Calculated properties

evGW0 run on AsPSnZn in Cc, monoclinic finished: calculated bandgap = 1.21 eV
HSE06 run on BaTe3Zr in Pnma, orthorhombic finished: calculated bandgap = 0.31 eV